Calculations on the (101) face of Li4PtSr (#51) with r2SCAN yield a surface energy of 0.46 J/m². With r2SCAN, we obtain for the (110) face of Ge3Pb (#115) a surface energy of 0.66 J/m². With r2SCAN, we obtain for the (130) surface of TaWB (Cmcm) a surface energy of 4.04 J/m². Calculations on the (10-13) face of Al6CoCu3 (#156) (no spin) with r2SCAN yield a surface energy of 1.56 J/m². With r2SCAN, we obtain for the (10-10) face of 6H-Ba3InO9Ru2 (remark: may be polar) a surface energy of 1.38 J/m². Calculations on the (21-30) face of BaGa2Rh3 (#191) with r2SCAN (remark: perhaps lowered by a distortion) yield a surface energy of 1.41 J/m². With r2SCAN, we obtain for the (11-1) surface of Ca2AuTaO6 (P21/m) (remark: may be polar) a surface energy of 1.26 J/m². Calculations on the (100) surface of Ni3RuSi2 (P21/m) (no spin) with r2SCAN yield a surface energy of 2.11 J/m². With r²SCAN+rVV10, we obtain for the (001) surface of Li2MgF4 (P4122) a surface energy of 0.76 J/m². Calculations on the (102) face of AuLaLi2 (#59) with r2SCAN yield a surface energy of 0.69 J/m². Calculations on the (11-22) face of Ge2O6Zr (#162) with r²SCAN+rVV10 yield a surface energy of 1.71 J/m². With r²SCAN+rVV10, we obtain for the (110) face of Au8Mn (#139) a surface energy of 1.28 J/m². Calculations on the (0001) face of Cl2Sc2Si (#166) with r²SCAN+D4 yield a surface energy of 0.09 J/m². Calculations on the (31-2) face of ordered Mg0.8Zn0.2O (#12) with r2SCAN yield a surface energy of 1.03 J/m². Calculations on the (111) face of GaSY2 (#63) with r²SCAN+rVV10 yield a surface energy of 1.08 J/m². Calculations on the (100) face of CCo6Zr2 (#225) with r2SCAN yield a surface energy of 2.36 J/m².